Simulation summary

Formula, Symmetry, System, Theory, Result
C15 Al2Ca, Fd-3m, "Pb_Al, 1 in 32", r²SCAN, lattice constant a 8.016 Å; mean distance from the doped site to its 6 nearest neighbours 2.959 Å; change in volume per atom 1.174 %
orthorhombic NiSi2Ti, Pmn21, -, GGA-PBEsol, lattice constant a 3.784 Å; lattice constant b 5.433 Å; lattice constant c 4.940 Å; density 5.321 g/cm³; mean distance to the nearest neighbour 2.399 Å; shortest distance between two atoms 2.344 Å
nickel, -, "Pd_Ni, 1 in 27", GGA-PBE, lattice constant a 3.538 Å; mean distance from the doped site to its 12 nearest neighbours 2.540 Å; change in volume per atom 1.752 %
rock-salt AgCl, Fm-3m, "Mn substituting for Ag, 1 in 16", GGA-PBE, lattice constant a 5.638 Å; mean distance from the doped site to its 6 nearest neighbours 2.562 Å; change in volume per atom 1.717 %